Simulation summary

We ran GGA-PBEsol on the solute Al on the (0001) surface of Ru in P63/mmc (unreconstructed, with the B step (close-packed, with a triangular microfacet), on the vicinal (01-19) surface with terraces 10.5 Å wide on average, between A and B steps in turn, one Al per 8.1 Å of step, with Al in place of a top-layer Ru atom in the terrace's middle) and found that its height relative to the unrelaxed terrace is 0.08 Å and its nearest Al–Ru separation is 2.70 Å. When Mg/Hf co-doped rocksalt GaN with 8.33% Mg and 8.33% Hf on the cation sites (σ = 0, single SQS configuration, Ga40Mg4Hf4N48) is calculated with GGA-PBEsol (remark: not checked against measurements), the lattice parameter a is 4.266 Å. We ran transition-state theory on optB88-vdW//r2SCAN+rVV10 on HfCl4 adsorbed on W(110), with half a layer of O in threefold hollows (2×1) (1.13 nm² cell) (remark: not checked against measurements) and found that its Arrhenius E_des for intact molecular desorption at 250 °C is 1.71 eV, its log10 of the first-order rate constant for molecular desorption in s⁻¹ at 150 °C is -3.1, its log10 of the first-order rate constant for molecular desorption in s⁻¹ at 250 °C is 0.8, its log10 of the first-order rate constant for molecular desorption in s⁻¹ at 350 °C is 3.4 and its log10 of the first-order rate constant for molecular desorption in s⁻¹ at 450 °C is 5.3. We ran r2SCAN+rVV10 on the reaction Si-CH3 + NH3 → Si-NH2 + CH4 of one molecule with one Si-CH3 bond in porous low-k organosilicate glass (SiCOH) with two methyl groups per three Si atoms (simulated as Si27C18O45H54) (prior to cleavage of a single 1.84 Å Si–C bond chosen for a low-lying transition state, molecule next to it, target Si bearing 3 O and 1 C, departing C bearing 3 H and 1 Si at 109°, 112° and 112° to that bond) (remark: the glass is a bond-switching model) and found that its Bader charge on the attacked Si atom is 3.15 e, its partial charge (Bader) on the leaving C is -0.77 e, its net Bader charge on the reacting molecule's N is -1.20 e and its Bader charge q(H) of the transferred atom is 0.41 e. We ran DD-RSH-CAM on Y on Hf's site in HfSiO4 in I41/amd (remark: a lower state may be missing; a charge may not be stable; the carriers may be the host's own; this method missed its lab check) and found that its ε(0/1+) − E_v is 1.34 eV and its E_c − ε(0/1+) is 7.52 eV. We ran HSE06 ΔSCF on r2SCAN geometries on the O atom (of those within 4 Å) whose 1s level changes most at an O vacancy holding two H (charge 0) in low-density amorphous InGaZnO4 (5.53 g/cm³) (remark: not checked against measurements; a learned potential made the glass; some sites aren't minima in HSE06; some sites include a lasting rearrangement of the glass) and found that its average O 1s chemical shift from the mean oxygen binding energy in the defect-free film (8 sites) is -0.35 eV, its lowest O 1s core-level shift among 8 sites, relative to the mean O 1s binding energy of the defect-free film is -0.94 eV, its O 1s binding energy minus its mean over O atoms in the defect-free film, highest of 8 sites is 0.10 eV and its 1σ scatter in ΔE_B(O 1s) over 8 sites is 0.31 eV. When the reaction cyclo[CH2CH2CHCHCH]* → CpH* + H* on Si-terminated C49-TiSi2(021) (axes a < c < b) is calculated with rev-vdW-DF2 (remark: not checked against measurements), the reaction energy E_rxn, non-interacting separate adsorbates is 0.08 eV. We ran HSE06-D3(BJ)//r2SCAN+rVV10 on the reaction O-H* + SiH3(NSi2H6) → O-SiH3* + disilazane (first ligand exchange) on hydroxylated monoclinic HfO2(-111), with 2.3 terminal OH and 2.3 bridging OH per nm² (1.31 nm² cell) (remark: r2SCAN+rVV10 missed its lab check on barriers; other bonds change too) and found that its E_TS relative to separated reactants is -0.89 eV, its ΔE‡_rev (adsorbed products) is 0.30 eV and its overall energy barrier including desorption (largest rise from any state to a later one) is 0.64 eV. When interstitial Ru in rutile SnO2 in P42/mnm is calculated with r2SCAN meta-GGA, the Q_Bader(Ru), q = +4 is 1.75 e, the Q_Bader(Ru), q = +3 is 1.39 e and the Q_Bader(Ru), q = +2 is 0.99 e. When TS3 for Al–Sb cleavage by HBr in the AlSb cluster model Al(OH)2(H2O)-SbH2 in aqueous solution (3 further explicit waters, etchant at 1 mol/L, its parts already together, a path on which the metal first binds the new group; at this point: H transfer) is calculated with B3LYP-D4/C-PCM, the length of the Al–Sb bond to the leaving group is 4.386 Å and the imaginary-mode frequency ν_i (magnitude) is 1225 cm-1. We ran r2SCAN meta-GGA on Mn_Cu at the ESF on the (111) plane in cubic copper (Cu) in Fm-3m and found that its Bader charge of Mn at the site nearest the fault plane is 0.70 e, its shortest interatomic distance from Mn at the site adjacent to the fault plane (closest site) is 2.555 Å, its net atomic charge of Mn from Bader analysis, far from the fault is 0.70 e, its nearest-neighbor distance of Mn far from the fault is 2.554 Å and its V_rel (far from the fault) is 3.5 Å³. When subsurface interstitial F under the Al/Ni-terminated NiAl(110) surface (1.4 F atoms/nm², most stable site 2.15 to 4.3 Å deep) is calculated with rev-vdW-DF2, the maximum host-atom displacement Δr_max is 0.54 Å and the host strain energy E_strain is 1.77 eV.